DFT results

crystal	case	theory	remark	smallest bond length between C of the adsorbate and Si of the surface [Å]	carbon–hydrogen bond length in the adsorbate [Å]
CH3 on CoSi2(111) with Si termination and an Cl precoverage of 9.9 per nm²	1.12 nm² cell	rev-vdW-DF2	the surface itself rearranges; the layer rearranges into a higher form than its reference, and a lower one may exist; an adsorbed state may be short-lived; the layer has a lower arrangement that the search missed; may include a further rebuilding of the surface	1.88	1.10